First-principles data

1. a-SiO2 with a surface OH coverage of 4.1 per nm², reaction Ru(chd)(CO)3 → Ru(chd)(CO)2* + CO (Ru(chd)(CO)3 = tricarbonyl(1,3-cyclohexadiene)ruthenium) at a full inhibitor layer of acetic acid (bound by AcOH + OH* → C2H3O2* + H2O; 3.4 per nm²), 1.45 nm² cell: optB88-vdW//r2SCAN+rVV10 (remark: not checked against measurements; one patch of a glass that a learned potential made; the slab has a lower form) transition-state energy (relative to the separated reactants) 0.62 eV, activation barrier (from the adsorbed state) 1.56 eV, shift of the transition-state energy by the inhibitor (inhibited less uninhibited surface, each at its best site) 0.03 eV, reaction energy (from the separated reactants to the adsorbed products) 0.41 eV, reaction energy (from the separated reactants to the separated products) 0.78 eV
2. bare Ru(0001), reaction [C6H17N2Si]* + TiCl4 → Cl* + [C6H17N2Si]TiCl3* at a full inhibitor layer of bis(dimethylamino)dimethylsilane (bound by SiMe2(NMe2)2 → SiC6H17N2* + ½ H2; 1.9 per nm²), 1.57 nm² cell: optB88-vdW//r2SCAN+rVV10 (remark: not checked against measurements; from a constrained structure, not a true saddle) transition-state energy (relative to the separated reactants) -0.56 eV
3. bare W(110), reaction Mo(CO)6 → Mo(CO)5* + CO* at a full inhibitor layer of ethanol (bound by EtOH → C2H5O* + ½ H2; 6.7 per nm²), less one molecule per cell,, 1.48 nm² cell: rev-vdW-DF2//r2SCAN+rVV10 (remark: not checked against measurements; the inhibitors move aside, over an unknown barrier; the reference layer relaxed to a lower form; the top may be a constrained point on the way into the layer) transition-state energy (relative to the separated reactants) 2.03 eV, shift of the transition-state energy by the inhibitor (inhibited less uninhibited surface, each at its best site) 6.87 eV
4. phosphosilicate glass with one P to eight Si (modelled as Si32P4O74), reaction Si-O + NH3 → Si-NH2 + H-O of one molecule with one Si-O bond, at one 1.63 Å bond picked for a low transition state and for a low product, with the attacked Si bonded to 4 O, and the leaving O to 1 P and 1 Si at an angle of 155° to the bond: r2SCAN+rVV10 (remark: barely checked against measurements; the glass is a bond-switching model; probably about 0.2 eV too low, to judge by coupled cluster on molecules; a higher saddle may lie on the way) transition-state energy (relative to the free gas and the empty glass) 0.34 eV, activation barrier (from the molecule's lowest state beside the bond) 1.08 eV
5. amorphous SiOₓ with x = 1.5 (modelled as Si44O66), reaction Si-Si + NH3 → Si-NH2 + H-Si of one molecule with one Si-Si bond, at one 2.33 Å bond picked as typical, with the attacked Si bonded to 3 O and 1 Si, and the leaving Si to 1 O and 3 Si at angles of 104°, 108° and 114° to the bond: r2SCAN+rVV10 (remark: barely checked against measurements; the glass is a bond-switching model; other bonds change too; probably about 0.2 eV too low, to judge by coupled cluster on molecules; the highest of 2 saddles) transition-state energy (relative to the free gas and the empty glass) 2.41 eV
6. Cu (111), bare, reaction RuCp2 → C10H9Ru* + H* (by C-H scission; RuCp2 = bis(cyclopentadienyl)ruthenium) at a full inhibitor layer of acetylacetone (enol) (bound by Hacac → C5H7O2* + ½ H2; 2.7 per nm²), 1.48 nm² cell: r2SCAN+rVV10 (remark: not checked against measurements; the inhibitors move aside, over an unknown barrier) transition-state energy (relative to the separated reactants) 0.89 eV, activation barrier (from the adsorbed state) 1.48 eV, shift of the transition-state energy by the inhibitor (inhibited less uninhibited surface, each at its best site) 0.67 eV, reaction energy (from the separated reactants to the adsorbed products) 0.06 eV
7. amorphous Si3N4 with 4.3 NH2 and 4.3 NH per nm², reaction Mo(NMe2)4 → MoC8H24N4* (in which the surface's N-Si bond parts; Mo(NMe2)4 = tetrakis(dimethylamido)molybdenum), 1.16 nm² cell: r2SCAN+rVV10 (remark: this method missed its lab check on barriers; a structure isn't fully relaxed; its edge-sharing tetrahedra may be unusually reactive; one patch of a glass that a learned potential made; the slab has a lower form) transition-state energy (relative to the separated reactants) 0.61 eV
8. wurtzite CoO(0001) with 5.7 bridging OH per nm² (a model of cobalt's native oxide), reaction O-H* + Hf(NEtMe)4 → O-Hf(NEtMe)3* + HNEtMe (Hf(NEtMe)4 = tetrakis(ethylmethylamido)hafnium), 1.40 nm² cell: HSE06-D3(BJ)//r2SCAN+rVV10 (remark: r2SCAN+rVV10 missed its lab check on barriers) transition-state energy (relative to the separated reactants) -2.11 eV
9. bare TiN(100) slab, reaction Ru(dmbd)(CO)3 → Ru(dmbd)(CO)2* + CO* (Ru(dmbd)(CO)3 = tricarbonyl(2,3-dimethylbutadiene)ruthenium) at a full inhibitor layer of acetylacetone (enol) (bound by Hacac → C5H7O2* + ½ H2; 3.4 per nm²), 1.78 nm² cell: optB88-vdW//r2SCAN+rVV10 (remark: not checked against measurements; from a constrained structure, not a true saddle) transition-state energy (relative to the separated reactants) 3.21 eV, shift of the transition-state energy by the inhibitor (inhibited less uninhibited surface, each at its best site) 4.05 eV
10. vitreous Y2Si2O7, reaction Y-O + H2O → Y-OH + H-O of one molecule with one Y-O bond, at one 2.19 Å bond picked as typical, with the attacked Y bonded to 7 O, and the leaving O to 1 Si and 2 Y at angles of 108° and 141° to the bond: r2SCAN on r2SCAN+rVV10 geometries (remark: barely checked against measurements; a learned potential made the glass; other bonds change too; probably about 0.2 eV too low, to judge by coupled cluster on molecules; the search is unsure in glasses with a metal; the attacked bond doesn't fully break) transition-state energy (relative to the free gas and the empty glass) 0.86 eV, activation barrier (from the molecule's lowest state beside the bond) 0.33 eV
11. Mo (110), bare, reaction [C6H5N]H* + MoO2Cl2 → [C6H5N]MoO2Cl* + HCl at a full inhibitor layer of aniline (bound by aniline → C6H6N* + ½ H2; 2.6 per nm²), 1.54 nm² cell: r2SCAN+rVV10 (remark: not checked against measurements) transition-state energy (relative to the separated reactants) 0.45 eV, reaction energy (from the separated reactants to the adsorbed products) -0.53 eV, reaction energy (from the separated reactants to the separated products) 0.08 eV
12. a-Al2O3 with a surface OH coverage of 7.2 per nm², reaction O-[C3H9Si]* + MoO2Br2 → O-MoO2Br* + [C3H9Si]Br at a full inhibitor layer of (dimethylamino)trimethylsilane (bound by SiMe3(NMe2) + H* → SiC3H9* + C2H7N; 2.7 per nm²), less one molecule per cell,, 1.11 nm² cell: ωB97M-V//r2SCAN+rVV10 (remark: not checked against measurements; one patch of a glass that a learned potential made; the slab has a lower form) transition-state energy (relative to the separated reactants) 0.05 eV, activation barrier (from the adsorbed state) 1.48 eV, reaction energy (from the separated reactants to the adsorbed products) -0.97 eV, reaction energy (from the separated reactants to the separated products) -0.35 eV